Task: estimate the r2SCAN result for an isolated H solute atom in Hf2BN (space group Cmcm).
Answer: solution energy of H on the N site -0.59 eV, enthalpy of solution of H substituting for N at the solubility limit 0.32 eV and volume change per H atom substituting for N 0.3 Å³